DFT results

crystal, space group, theory, calculated band-gap energy [eV]
TiNbGe, P4/nmm, DFT (LDA), 0.0